With r2SCAN+rVV10, we obtain for polar orthorhombic (Pca21) Hf0.5Zr0.5O2 with uncompensated vacancies on 1.56% of the O sites (clamped to the polar phase's (001) plane at +2% biaxial strain, in its own lowest orientation, one quasi-random Hf16Zr16O63 cell) a unit-cell volume per cation site of 34.24 Å3 and an average in-plane stress (positive = tensile, negative = compressive) of 6.7 GPa. Calculations on the gas-phase ligand exchange Sc(acac)3 + BH3 → ScH(acac)2 + BH2OC(CH3)(CHC(CH3)(O)) (acac: acetylacetonate) with PBE0-D3(BJ)//ωB97X-D3(BJ) (remark: not checked against measurements) yield an enthalpy of reaction at 298 K of 63.7 kJ mol⁻¹. Calculations on AlH3(ads) on NiAl(100) with Al termination with rev-vdW-DF2 (remark: this method missed its lab check) yield an adsorption energy (negative values indicate binding) of -2.88 eV and a formation energy with respect to solid Al and gas-phase H2 of -1.50 eV. Calculations on SiHI2* → SiI2* + H* on the Si-terminated Mo5Si3(110) surface with r2SCAN+rVV10//rev-vdW-DF2 (remark: not checked against measurements) yield a ΔE_rxn (species adsorbed separately) of -0.18 eV.